Calculated properties

Calculations on a sulfur atom occupying an antimony lattice site in cubic GaSb (charge state +1, free-carrier scattering neglected, defect concentration 1 × 10²⁰ cm⁻³, T = 300 K, RTA) with PBEsol (partly with r²SCAN force constants) + T-matrix and Boltzmann transport (remark: the same calculation in r2SCAN missed its lab check on dopants that give free carriers; the defect's scattering is probably a little low; the host's gap nearly or wholly closes in this functional) yield a phonon frequency f_50 at 50% of the accumulated κ_ph of 1.1 THz and a mean free path below which phonons carry 50% of the heat of 450 nm.

Calculations on the band of the Si-N stretch of NH2 bonded to Si (mixed with the motion of the slab's own bonds; rock of NH2 bonded to Si; 7 modes per cell) at the reacting site after the step N-MoF5* + NH3 → N-MoF4(NH2)* + HF (earlier: MoF6 binds at N-H and loses F as HF; one surface proton had also moved) on β-Si3N4(0001) with surface densities of 6.0 nm⁻² for NH2 and 6.0 nm⁻² for NH (1.5 nm² per periodic cell) with rev-vdW-DF2 (remark: not checked against measurements; the product may have lower forms) yield an infrared intensity I_⊥ (per cell, field perpendicular to the surface plane) of 61 km/mol.